formula & symmetry & case & functional & calculated bandgap [eV] \\
\hline
ordered InP$_{0.2}$As$_{0.8}$(100) slab & I4/mmm, No. 139 & d$_{slab}$ = 6.0 Å & HSE06 hybrid DFT & 0.00 \\
Cd$_{3}$MgPd$_{18}$Ta$_{2}$ & I4mm, No. 107 & - & HSE06 hybrid DFT & 0.00 \\
AgScY$_{2}$(110) slab & P4/mmm, No. 123 & d$_{slab}$ = 4.9 Å & r2SCAN meta-GGA & 0.00 \\
PtNi4CuAl4 & Amm2 & (010) surface, 3.8 Å film & HSE06 hybrid DFT & 0.00 \\
Au$_{2}$InSb(110) slab & P4/mmm, No. 123 & d$_{slab}$ = 8.4 Å & HISS & 0.00 \\
ScSe$_{4}$Te & C2/m, No. 12 & 2D sheet, 3-layer & HSE12s+SOC & 0.00 \\
Ca$_{3}$InN$_{3}$(001) slab & Cmcm, No. 63 & d$_{slab}$ = 5.0 Å & HSE06 hybrid DFT & 1.31 \\
AlInPSb(11-20) slab & R3m, No. 160 & d$_{slab}$ = 10.5 Å & HSE06 hybrid DFT & 1.03 \\